Computed values

BaPt2GaSn (space group P4/nmm)
functional: r²SCAN
Ba 5p electron count per atom (filled states): 6.0
Ba 5p-band center vs. E_F (occupied states): -13.40 eV
Pt 5d electron count per atom (filled states): 9.1
Pt 5d-band center vs. E_F (occupied states): -3.25 eV
Ga 4s electron count per atom (filled states): 1.4
Ga 4s-band center vs. E_F (occupied states): -6.29 eV

Cu3GaSe4 (space group I-42m)
functional: r²SCAN
average interband dielectric loss factor ε″ over the 800–2500 nm band: 11

Mg-Zr-Cu compound MgZr₃Cu₄ (space group I4/mmm)
functional: r²SCAN
unscreened free-carrier plasma energy ħω_p: 3.28 eV
position of the lowest plasmon resonance: 13.80 eV
solar energy absorption of an opaque layer: 44 %
visible light transmittance of a 10 nm film: 33 %
hyperbolic spectral bandwidth Δ(ħω): 0.00 eV
average interband dielectric loss factor ε″ over the 800–2500 nm band: 38

C₁₀H₆CuN₄NiS₄ (space group P4₂/mmc)
functional: r2SCAN+rVV10
incompressibility K: 23.7 GPa